| Crystal | Case | Method | Remark | Result |
|---|---|---|---|---|
| TaC/Al₀.₇₅Y₀.₂₅N/TaC stack in short circuit ((0001)-oriented wurtzite film, C-terminated (111) electrodes) | idealized single-domain stack with sharp interfaces, film of 8 cation planes with minority cations ordered in zigzag chains, its in-plane lattice imposed on TaC (NaCl prototype) | HSE06 band edges on the r2SCAN+rVV10 line-up | this method missed its lab check; the electrode is strained by up to 6.2% | electron barrier (interface that the polarization points away from) 1.28 eV; electron barrier (interface that the polarization points toward) 2.21 eV; hole barrier (interface that the polarization points away from) 2.75 eV; hole barrier (interface that the polarization points toward) 1.82 eV |
| metal–ferroelectric–metal stack (P4mm PbZr₀.₅Ti₀.₅O₃ (001) film, TiN (001) electrodes, short-circuited) | 17 cation planes thick, ending in (Zr,Ti)O2, ordered alloy, rock-salt TiN strained to fit the film, abrupt single-domain model | PBEsol on r2SCAN+rVV10 geometries | the same calculation in HSE06 missed its lab check; the electrode is strained by up to 5.5%; carriers spilled into the film in r2SCAN+rVV10, so barriers and fields reflect a pinned band edge, not the interface | electron barrier (interface that the polarization points away from) 0.19 eV; electron barrier (interface that the polarization points toward) -0.33 eV; hole barrier (interface that the polarization points away from) 2.20 eV; hole barrier (interface that the polarization points toward) 2.72 eV |
| short-circuited stack of SrO-terminated SrRuO₃(001) bottom electrode, tetragonal P4mm PbTiO₃ (001) film and Al(001) top electrode | 17 cation planes ending in TiO₂, cubic perovskite SrRuO₃ and fcc Al electrodes coherently matched to the film, abrupt single-domain model, P pointing from the top interface toward the bottom after self-switching from the opposite polarity | spin-polarized r2SCAN+rVV10 on geometries relaxed without spin | the same calculation in HSE06 missed its lab check; an electrode reconstructed; carriers spilled into the film in r2SCAN+rVV10, so barriers and fields reflect a pinned band edge, not the interface | electron barrier (interface that the polarization points away from) -0.14 eV; electron barrier (interface that the polarization points toward) -0.13 eV; hole barrier (interface that the polarization points away from) 2.13 eV; hole barrier (interface that the polarization points toward) 2.12 eV |
| orthorhombic (Pca2_1) ZrO₂(001) ferroelectric capacitor with W(110) electrodes at zero bias | monodomain film of 10 cation layers, body-centered cubic tungsten strained to match it, abrupt interfaces, cubic fluorite as the nonpolar reference | LDA on r2SCAN+rVV10 geometries | the same calculation in HSE06 missed its lab check | electron barrier (interface that the polarization points away from) 1.31 eV; electron barrier (interface that the polarization points toward) 1.57 eV; hole barrier (interface that the polarization points away from) 2.49 eV; hole barrier (interface that the polarization points toward) 2.23 eV |
| metal–ferroelectric–metal stack (P4mm KNbO₃ (001) film, TiN (001) electrodes, short-circuited) | 16 cation planes thick, ending in NbO2 below and KO above, rock-salt TiN strained to fit the film, started as one domain, polarized toward the top interface, polarity named as it started | HSE06 band edges on the r2SCAN+rVV10 line-up | this method missed its lab check; the electrode is strained by up to 6.0%; the film split into two opposed domains, so its polarization and field are only means; carriers spilled into the film in r2SCAN+rVV10, so barriers and fields reflect a pinned band edge, not the interface; rough, as the potential in the film isn't linear | electron barrier (interface that the polarization points away from) -0.09 eV; electron barrier (interface that the polarization points toward) -0.39 eV; hole barrier (interface that the polarization points away from) 2.94 eV; hole barrier (interface that the polarization points toward) 3.25 eV |
| short-circuited metal-insulator-metal stack (metal: Mo(110), insulator: wurtzite Al₀.₆₇Sc₀.₃₃N(0001)) | 8 cation planes thick, ordered alloy with zigzag chains of the rarer cation, bcc Mo strained to fit the film, single domain, with 1/3 O added for each outermost cation at its top interface, polarized away from the top interface | RPBE on r2SCAN+rVV10 geometries | the same calculation in HSE06 missed its lab check; an interface reacted | electron barrier (interface that the polarization points away from) 1.24 eV; electron barrier (interface that the polarization points toward) 1.25 eV; hole barrier (interface that the polarization points away from) 1.73 eV; hole barrier (interface that the polarization points toward) 1.72 eV |
| a shorted capacitor of tetragonal (P4mm) BaTiO3 (001) between Al(001) electrodes | 17 cation planes thick, ending in BaO, fcc Al strained to fit the film, started as one domain, polarity named as it started | r2SCAN+rVV10 | the same calculation in HSE06 missed its lab check; the film split into two opposed domains, so its polarization and field are only means; an electrode reconstructed; sensitive to spin; carriers spilled into the film in r2SCAN+rVV10, so barriers and fields reflect a pinned band edge, not the interface; rough, as the potential in the film isn't linear | electron barrier (interface that the polarization points away from) -0.38 eV; electron barrier (interface that the polarization points toward) -0.40 eV; hole barrier (interface that the polarization points away from) 2.56 eV; hole barrier (interface that the polarization points toward) 2.57 eV |
| a shorted capacitor of polar (Pca21) HfO2 (001) between W(110) electrodes | 8 cation planes thick, bcc W strained to fit the film, abrupt single-domain model, polarization counted from cubic fluorite, with 1/2 O added for each outermost cation at its top interface, polarized toward the top interface | HSE06 band edges on the r2SCAN+rVV10 line-up | this method missed its lab check | electron barrier (interface that the polarization points away from) 2.26 eV; electron barrier (interface that the polarization points toward) 2.57 eV; hole barrier (interface that the polarization points away from) 3.88 eV; hole barrier (interface that the polarization points toward) 3.57 eV |
| a shorted capacitor of tetragonal (P4mm) BaTiO3 (001) between Pt(001) electrodes | 17 cation planes thick, ending in TiO2, fcc Pt strained to fit the film, abrupt single-domain model, with Al in place of all the outermost cations at its top interface, polarized toward the top interface, reached by spontaneous reversal from the opposite polarity | PBEsol on r2SCAN+rVV10 geometries | the same calculation in HSE06 missed its lab check; carriers spilled into the film in r2SCAN+rVV10, so barriers and fields reflect a pinned band edge, not the interface | electron barrier (interface that the polarization points away from) 0.22 eV; electron barrier (interface that the polarization points toward) -0.21 eV; hole barrier (interface that the polarization points away from) 1.59 eV; hole barrier (interface that the polarization points toward) 2.02 eV |
| orthorhombic (Pca2_1) Hf₀.₅Zr₀.₅O₂(001) ferroelectric capacitor with W(110) electrodes at zero bias | 8 cation planes thick, ordered alloy, bcc W strained to fit the film, abrupt single-domain model, polarization counted from cubic fluorite, with 1/2 O removed for each outermost cation at its top interface, polarized toward the top interface | LDA on r2SCAN+rVV10 geometries | the same calculation in HSE06 missed its lab check | electron barrier (interface that the polarization points toward) 0.90 eV |
| a shorted capacitor of tetragonal (P4mm) BaTiO3 (001) on SrO-ended SrRuO3(001) and under Ag(001) | 17 cation planes thick, ending in TiO2, cubic perovskite SrRuO3 and fcc Ag strained to fit the film, abrupt single-domain model, polarized away from the top interface | r2SCAN+rVV10 | the same calculation in HSE06 missed its lab check; sensitive to spin; carriers spilled into the film in r2SCAN+rVV10, so barriers and fields reflect a pinned band edge, not the interface | electron barrier (interface that the polarization points away from) -0.05 eV; electron barrier (interface that the polarization points toward) 0.13 eV; hole barrier (interface that the polarization points away from) 2.27 eV; hole barrier (interface that the polarization points toward) 2.10 eV |
| a shorted capacitor of polar (Pca21) ZrO2 (001) between Pd(111) electrodes | 8 cation planes thick, fcc Pd strained to fit the film, abrupt single-domain model, polarization counted from cubic fluorite | PBEsol on r2SCAN+rVV10 geometries | the same calculation in HSE06 missed its lab check; the electrode is strained by up to 5.9% | electron barrier (interface that the polarization points away from) 1.87 eV; electron barrier (interface that the polarization points toward) 2.52 eV; hole barrier (interface that the polarization points away from) 1.96 eV; hole barrier (interface that the polarization points toward) 1.31 eV |
| metal–ferroelectric–metal stack (P4mm PbZr₀.₅Ti₀.₅O₃ (001) film, VN (001) electrodes, short-circuited) | 17 cation planes thick, ending in (Zr,Ti)O2, ordered alloy, rock-salt VN strained to fit the film, abrupt single-domain model | spin-polarized r2SCAN+rVV10 on geometries relaxed without spin | the same calculation in HSE06 missed its lab check; sensitive to spin; carriers spilled into the film in r2SCAN+rVV10, so barriers and fields reflect a pinned band edge, not the interface | electron barrier (interface that the polarization points away from) 0.68 eV; electron barrier (interface that the polarization points toward) -0.34 eV; hole barrier (interface that the polarization points away from) 2.13 eV; hole barrier (interface that the polarization points toward) 3.15 eV |
| polar Pca2_1 Hf₀.₅Zr₀.₅O₂(001) slab between the Ti faces of two TiN(111) electrodes shorted together | 8 cation planes thick, ordered alloy, rock-salt TiN strained to fit the film, single domain, polarization counted from cubic fluorite, with Ge in place of all the outermost cations at its top interface, polarized toward the top interface | r2SCAN+rVV10 | the same calculation in HSE06 missed its lab check; an interface reacted | electron barrier (interface that the polarization points away from) 1.03 eV; electron barrier (interface that the polarization points toward) 1.73 eV; hole barrier (interface that the polarization points away from) 3.61 eV; hole barrier (interface that the polarization points toward) 2.92 eV |
| a shorted capacitor of polar (Pca21) Hf0.5Zr0.5O2 (001) between Mo(110) electrodes | 8 cation planes thick, ordered alloy, bcc Mo strained to fit the film, single domain, polarization counted from cubic fluorite, with Ge in place of all the outermost cations at its top interface, polarized away from the top interface | r2SCAN+rVV10 | the same calculation in HSE06 missed its lab check; an interface reacted; the film became distorted at an interface | electron barrier (interface that the polarization points away from) 2.72 eV; electron barrier (interface that the polarization points toward) 1.47 eV; hole barrier (interface that the polarization points away from) 1.92 eV; hole barrier (interface that the polarization points toward) 3.16 eV |
| a shorted capacitor of polar (Pca21) HfO2 (001) between C-ended TiC(111) electrodes | 8 cation planes thick, rock-salt TiC strained to fit the film, single domain, polarization counted from cubic fluorite | LDA on r2SCAN+rVV10 geometries | the same calculation in HSE06 missed its lab check; an electrode reconstructed; an interface reacted | electron barrier (interface that the polarization points away from) 1.49 eV; electron barrier (interface that the polarization points toward) 2.60 eV; hole barrier (interface that the polarization points away from) 2.92 eV; hole barrier (interface that the polarization points toward) 1.80 eV |
| a shorted capacitor of wurtzite Al0.67Sc0.33N (0001) between Pd(001) electrodes | 8 cation planes thick, ordered alloy with zigzag chains of the rarer cation, fcc Pd strained to fit the film, abrupt single-domain model | HSE06 band edges on the r2SCAN+rVV10 line-up | this method missed its lab check; the electrode is strained by up to 6.7%; an electrode reconstructed | electron barrier (interface that the polarization points away from) 2.35 eV; electron barrier (interface that the polarization points toward) 1.80 eV; hole barrier (interface that the polarization points away from) 1.69 eV; hole barrier (interface that the polarization points toward) 2.24 eV |
| short-circuited Rh/PbZr₀.₅Ti₀.₅O₃/Rh heterostructure (tetragonal P4mm film, all layers (001)-oriented) | 16 cation planes thick, ending in (Zr,Ti)O2 below and PbO above, ordered alloy, fcc Rh strained to fit the film, single domain, polarized away from the top interface | PBEsol with a finer k-mesh on r2SCAN+rVV10 geometries | the same calculation in HSE06 missed its lab check; the electrode is strained by up to 6.0%; an interface reacted | electron barrier (interface that the polarization points away from) 1.01 eV; electron barrier (interface that the polarization points toward) 0.59 eV; hole barrier (interface that the polarization points away from) 1.38 eV; hole barrier (interface that the polarization points toward) 1.80 eV |
| short-circuited Ir/o-Hf₀.₅Zr₀.₅O₂/Ir heterostructure (polar Pca2_1 phase, all layers (111)-oriented) | 6 cation planes thick, ordered alloy, fcc Ir strained to fit the film, abrupt single-domain model, polarization counted from cubic fluorite, with 1/2 F added for each outermost cation at its top interface, polarized away from the top interface | TASK on r2SCAN+rVV10 geometries | the same calculation in HSE06 missed its lab check | electron barrier (interface that the polarization points away from) 2.80 eV; electron barrier (interface that the polarization points toward) 2.76 eV; hole barrier (interface that the polarization points away from) 2.51 eV; hole barrier (interface that the polarization points toward) 2.55 eV |